DFT results

the dissociation step *Co(CH<sub>2</sub>CHCH<sub>2</sub>)(CO)<sub>2</sub> → *Co(CO)<sub>2</sub> + *CH<sub>2</sub>CHCH<sub>2</sub> on the (110) facet of CoSi<sub>2</sub> terminated by both Co and Si was studied in r2SCAN+rVV10//rev-vdW-DF2 (remark: the same calculation in rev-vdW-DF2 missed its lab check; the barrier may be too low, as DFT didn't follow the whole path), where its intrinsic activation energy of the surface step, from the adsorbed reactant equals 0.75 eV.
Within r2SCAN on HSE06 geometries, Au on Si's site next to interstitial Cr in diamond cubic Si (space group Fd-3m) (charge +1, spin 1, about C3v symmetry, nucleus: Si with 4 Si at 2.34 to 2.41 Å and 1 Cr at 2.50 Å, 2.5 Å from the atom with the most spin, mean of 3 alike) (remark: may be spin-contaminated) is found to have a spin density integrated over the atom's Voronoi cell of 0.041 electrons.
Within r2SCAN with half a core hole, an O atom (neighbours Ga at 1.87 Å (which has 4 O), Zn at 2.00 Å (4 O), In at 2.04 Å (4 O); 2.48 Å from the defect) at an O vacancy (charge +2; the missing O was bonded to 1 In, 1 Ga and 1 Zn; nearest metals In at 2.2 Å, Ga at 2.3 Å, Zn at 2.4 Å, Zn at 3.2 Å and Zn at 3.3 Å) in amorphous In-Ga-Zn oxide (In:Ga:Zn = 1:1:2) (1 eV broadening, energy scale calibrated to ZnO's measured peak) (remark: such values missed their lab check; a learned potential made the glass) is found to have an oxygen K-edge XAS onset (0.25 Mb cross-section threshold) of 530.68 eV, an O K-edge XAS centroid (528–548 eV) of 538.61 eV, a position of the 1st of 3 absorption peaks at the O K edge of 531.4 eV, a photon energy of O K-edge absorption peak 2 of 3 of 537.0 eV and an E<sub>peak</sub> (O K-edge absorption, peak 3 of 3) of 546.1 eV.
Within LAK on r2SCAN geometries, a Zn atom (bonded to 4 O; 3.30 Å from the defect) at an O vacancy with one H 2.6 Å away (charge -1; as H on metal; the missing O was bonded to 1 Ga and 2 Zn; the metals nearest to the vacant site are Zn at 1.4 Å, Zn at 1.5 Å, Zn at 1.8 Å, Ga at 2.5 Å and Zn at 2.9 Å) in amorphous gallium-zinc oxide (1:5 Ga:Zn) (remark: such values missed their lab check; a learned potential made the glass; it may ionize in a larger cell; metals trap two of the electrons, and in HSE06 such forms are almost never as stable as charge +1) is found to have a C_Q(⁶⁷Zn) of -24.4 MHz.
Within r2SCAN, Pd on B's site in Al7BN8 (space group Cm) (an ordered alloy) (remark: the spin is unsure) is found to have a Pd site-projected magnetic moment inside the PAW augmentation sphere, defect charge -2 of 0.64 μ_B.
Within HSE06, Ho-substituted m-phase ZrO<sub>2</sub> (P21/c) with a Ho cation fraction of 6.25% and a compensating O-vacancy fraction of 1.56% (zero stress, one Zr<sub>30</sub>Ho<sub>2</sub>O<sub>63</sub> special quasirandom structure (SQS)) (remark: not checked against measurements; 4f levels left out) is found to have a calculated electronic band gap (counting any defect levels) of 5.22 eV.
The reaction H* + H* → H2(g) (recombinative desorption) at two bonded surface atoms (In-H and As-H) on otherwise clean InAs(110) surface (1.57 nm² simulation cell) was studied in r2SCAN+rVV10, where its transition-state interatomic distance of the H–H bond made in the reaction equals 1.13 Å, its R(In-H) in the transition-state geometry, bond broken equals 1.87 Å, its R(As-H) in the transition-state geometry, bond broken equals 1.81 Å and its lower bound on the imaginary vibrational wavenumber of the transition state equals 1156 1/cm.
aqueous H<sub>2</sub>O<sub>2</sub> oxidation, with HF participating, of the Ge–Si bond in a cluster mimicking SiGe (GeH(OH)<sub>2</sub>-SiH<sub>3</sub>) (nonconcerted oxidation, 3 additional explicit H₂O, 1 M preformed etchant complex) was studied in r2SCAN-D4/SMD//B3LYP-D4 (remark: this method missed its lab check; the change with temperature is unreliable; B3LYP-D4 and ωB97M-V disagree, so the saddle may be misplaced; ωB97M-V's barriers for Ge and SiGe are far above those from measured etch rates), where its log₁₀(k<sub>TST</sub>/s⁻¹) per bond (80 °C, [preassociated etchant] = 1 M) equals 4.7.
Within r2SCAN on HSE06 geometries, Rh on Si's site in beta-Si3N4 (space group P63/m) (charge 0, spin 1/2, about Cs symmetry, nucleus: N with 3 Si at 1.72 Å, 4.41 Å from the atom with the most spin) (remark: in a test radical the isotropic part was over 25% off the all-electron value) is found to have a ¹⁴N isotropic hyperfine coupling constant of 4.65 MHz and a ¹⁴N anisotropic hyperfine constant b (A∥ = a + 2b) of 1.08 MHz.
an O vacancy near the interface of amorphous Al2O3 on monolayer MoS2 (1.5 Å into the amorphous Al2O3 from interface 1, total charge +2, reaction: H in the O vacancy + H on a nearby anion → the vacancy + H2) was studied in HISS (remark: one path at one site in one model; may include a change elsewhere in the stack; the products have a lower arrangement; not checked against measurements), where its reverse reaction barrier equals 0.79 eV and its reaction energy equals 0.82 eV.
the aqueous cleavage of the Si-O bond of Si(OH)3-OB(OH)3⁻ (a cluster model of borosilicate glass) by HF with HCl (with 3 extra water molecules treated explicitly, 1 mol L⁻¹ preassembled etchant, via an associative pathway) was studied in ωB97M-V/C-PCM//B3LYP-D4 (remark: this method missed its lab check), where its activation free energy at 25 °C (largest rise from the reactants or any earlier minimum) equals 38.2 kJ mol⁻¹ and its log₁₀(k<sub>TST</sub>/s⁻¹) per bond (25 °C, [preassociated etchant] = 1 M) equals 6.1.
the reaction HCHO* → HCO* + H* on Mo(110) with 1.1 toluene per nm² preadsorbed (periodic surface cell of 1.75 square nanometres) was studied in harmonic transition-state theory on optB88-vdW//rev-vdW-DF2 (remark: the same calculation in rev-vdW-DF2 missed its lab check on clean surfaces' barriers), where its log10 k<sub>f</sub>(200 °C) in s⁻¹ equals 9.8, its log10 k<sub>f</sub>(300 °C) in s⁻¹ equals 10.4, its log10 k<sub>f</sub>(400 °C) in s⁻¹ equals 10.8 and its log10 of the reverse reaction rate per site in s⁻¹ at unit coverages and 300 °C equals 5.5.
Within HSE06, Ca on the Ga site adjacent to Sn on the Ga site in β-gallium(III) oxide (charge +1, spin 1/2, on the Ga site with 6 O at a mean 2.00 Å and the Ga site with 6 O at a mean 2.00 Å, about C1 symmetry, nucleus: Ga with 6 O at 1.93 to 2.06 Å, 2.06 Å from the atom with the most spin) is found to have a ⁶⁹Ga quadrupole coupling constant of 14.5 MHz, a quadrupole asymmetry parameter of 0.72, a spin density integrated over the atom's Voronoi cell of -0.005 electrons, a local s-channel spin population (PAW-sphere projection) of -0.003 electrons and a p-projected spin magnetization within the atom's PAW sphere of -0.005 electrons.
Within PBEsol on HSE06 geometries, Na on the Mg site adjacent to Na on the Mg site in MgO (magnesium oxide) (space group Fm-3m) (charge -1, spin 1/2, about C2v symmetry, nucleus: Mg with 6 O at 2.07 to 2.19 Å, 4.49 Å from the atom with the most spin, mean of 2 alike) (remark: HSE06, which gave the structure, may spread the hole too far) is found to have a ²⁵Mg quadrupolar coupling constant C<sub>Q</sub> of 2.70 MHz and a spin density integrated over the atom's Voronoi cell of 0.001 electrons.
A Ga atom (neighbours O at 1.81, 1.87, 1.99 and 2.08 Å; H at 1.59 Å; nearest metal Ga at 3.04 Å; 1.58 Å from the defect) at an O vacancy with one H 3.2 Å away (charge -1; as H on metal; the missing O was bonded to 3 In and 1 Ga; the metals nearest to the vacant site are Ga at 1.7 Å, In at 1.8 Å, In at 2.5 Å, Ga at 3.6 Å and Ga at 3.7 Å) in amorphous In-Ga oxide (In:Ga = 1:1) was studied in HSE06 on r2SCAN geometries (remark: such values missed their lab check; a learned potential made the glass; metals trap two of the electrons, and in HSE06 such forms are almost never as stable as charge +1; the sign means little, as η is near 1), where its C_Q(⁷¹Ga) equals 16.2 MHz and its η (EFG) equals 0.87.
Within r2SCAN+rVV10, a free-standing (110) film of 6 cation layers cut from rutile (P42/mnm) GeO2 (2×1 cell, bare, doped with 2 Y for Ge and 1 O vacancy per 36 Å² cell, dopants in the outermost cation layer) (remark: this method missed its lab check) is found to have a segregation energy relative to the middle of the film (negative = favorable) of -1.457 eV per Y.